{"formula": "single Cu adatom on uncoated InP(110)", "xc": "rev-vdW-DF2", "remark": "the same calculation in r2SCAN+rVV10 missed its lab check on barriers", "Ed (hopping, easiest direction) [eV]": 0.268, "second-lowest directional hopping barrier for surface diffusion [eV]": 0.821}
{"formula": "w-GaN:Gd with Gd at 8.33% of cation sites", "case": "unstressed, disorder represented by a single Ga₄₄Gd₄N₄₈ quasirandom cell", "xc": "r2SCAN+rVV10", "Q_Bader(Ga), mean [e]": 1.65, "Q_Bader(Gd), mean [e]": 1.90, "Q_Bader(N), mean [e]": -1.67}
{"formula": "hydroxylated m-HfO₂(-111) slab with 2.3 singly coordinated and 2.3 bridge-bonded OH groups per nm² of surface", "case": "surface O atom (bonded to H and Hf, and to Ga of the adsorbate; accepting an H bond from O; 0.1 Å above the adsorbate-free surface's top heavy atom) beside intact adsorbed GaMe3, adsorption density 0.76 nm⁻²", "xc": "r2SCAN ΔSCF on r2SCAN+rVV10 geometries", "remark": "its lab check passed, but had no case like this", "binding energy Eb of the oxygen 1s level with respect to the vacuum level of the surface without adsorbates (calibrated to one measured line) [eV]": 536.68, "O 1s relative binding energy (substrate line set to zero) [eV]": 1.48, "O 1s core-level shift excluding final-state screening, relative to the same line of the substrate [eV]": 0.54, "final-state term of ΔEB(O 1s) relative to the substrate peak [eV]": 0.94}
{"formula": "wurtzite ZnO", "sg": "P63mc", "case": "Mn on Zn's site, net spin 4 μB at charge +1 and 5 μB at charge 0", "xc": "DFT-HSE06", "remark": "the carrier changes its orbital on the way; such barriers missed their lab check, and real ones can be far lower", "Marcus activation energy for electron capture by the defect in charge state +1 [eV]": 0.02, "Marcus barrier for valence-band hole capture by the 0 charge state [eV]": 0.00}